AlBGa4N6 [R3, No. 146] (under 8 GPa) was studied in DFT-PBEsol (remark: without LO-TO splitting), where its top zone-centre optical mode equals 814 cm^-1.
Within DFT-PBEsol, Cs2RbMg3H9 [R-3m] (-3% uniaxial strain along [11-20]) (remark: without LO-TO splitting) is found to have a top zone-centre optical mode of 1315 cm^-1.
CuLa2LiO2S2 [P-4m2, No. 115] (biaxial ε∥ = -0.8%, (100) plane) was studied in r2SCAN+D4 (remark: without LO-TO splitting), where its top zone-centre optical mode equals 493 cm^-1.
In the lab, Si (Fd-3m) at ambient pressure shows a highest zone-centre phonon of 520 cm⁻¹ (Raman scattering). Within DFT (r2SCAN), bct Si [I4/mmm, No. 139] (under 4 GPa) (remark: without LO-TO splitting) is found to have a top zone-centre optical mode of 569 cm^-1.
Pd5Sn7 [I4mm, No. 107] (-4.5% axial strain along [100] at fixed cross-section) was studied in PET-OMat-S (machine-learned potential) (remark: without LO-TO splitting), where its top zone-centre optical mode equals 209 cm^-1.
SrPt2Hg3 [P6/mmm] (+3.38% shear strain between [0001] and [11-20]) was studied in DFT (r2SCAN) (remark: without LO-TO splitting), where its top zone-centre optical mode equals 170 cm^-1.
C4GeSi3Zr2 [I-4m2, No. 119] was studied in DFT (r2SCAN) (remark: without LO-TO splitting), where its top zone-centre optical mode equals 704 cm^-1.
AgLiTe [P-6m2, No. 187] was studied in DFT-PBEsol (remark: without LO-TO splitting), where its top zone-centre optical mode equals 174 cm^-1.
Within DFT-PBEsol, SSe2Sn2TeZn2 [Pmm2, No. 25] (remark: without LO-TO splitting) is found to have a top zone-centre optical mode of 212 cm^-1.
RbAg2Cl3 [Immm] was studied in DFT-PBEsol (remark: without LO-TO splitting), where its top zone-centre optical mode equals 234 cm^-1.
Within DFT-PBEsol, L12 Ni3Pt [Pm-3m, No. 221] (remark: without LO-TO splitting) is found to have a top zone-centre optical mode of 265 cm^-1.
Within BLYP, Ag5Y [F-43m, No. 216] (remark: without LO-TO splitting) is found to have a top zone-centre optical mode of 236 cm^-1.
Bi4S3 [R-3m] (on the lattice of Bi4Se3) was studied in r2SCAN+D3(BJ) (remark: without LO-TO splitting), where its top zone-centre optical mode equals 235 cm^-1.
InGa3PSb2As [Pmm2] (-3% uniaxial strain along [001], other dimensions held) was studied in hybrid DFT (HSE06) (remark: without LO-TO splitting), where its top zone-centre optical mode equals 330 cm^-1.
RbReCl6 [R-3] (+1% biaxial strain in the (10-10) plane) was studied in DFT (r2SCAN) (remark: without LO-TO splitting), where its top zone-centre optical mode equals 372 cm^-1.
HgMgTe4Zn2 [P3m1, No. 156] (ε_biax = -3% in the (0001) plane, all other strains zero) was studied in DFT (r2SCAN) (remark: without LO-TO splitting), where its top zone-centre optical mode equals 299 cm^-1.
CGe6Si [P3m1, No. 156] was studied in DFT (LDA) (remark: without LO-TO splitting), where its top zone-centre optical mode equals 656 cm^-1.
As2Ga4PSb [I-4, No. 82] was studied in hybrid DFT (HSE06) (remark: without LO-TO splitting), where its top zone-centre optical mode equals 341 cm^-1.
Within DFT-PBEsol, Al2GaN5Tl2 [I-4m2, No. 119] (remark: without LO-TO splitting) is found to have a top zone-centre optical mode of 672 cm^-1.
Cu2GeP2SiZr2 [P-4m2, No. 115] was studied in DFT-PBEsol (remark: without LO-TO splitting), where its top zone-centre optical mode equals 330 cm^-1.
Experiment gives Se (trigonal, P3121) a highest zone-centre phonon of 237 cm⁻¹ (A1 Raman). Se [Cmcm] was studied in optB88-vdW (remark: without LO-TO splitting), where its top zone-centre optical mode equals 355 cm^-1.
Within PET-OMat-S (machine-learned potential), Nb2WVC4 [P3m1] (remark: without LO-TO splitting) is found to have a top zone-centre optical mode of 710 cm^-1.
Within PET-OMat-S (machine-learned potential), BIn2N2P [Imm2, No. 44] (remark: without LO-TO splitting) is found to have a top zone-centre optical mode of 873 cm^-1.
Within MACE-MPA-0 (machine-learned potential), AlGaO2S2Zn [C2, No. 5] (remark: without LO-TO splitting) is found to have a top zone-centre optical mode of 672 cm^-1.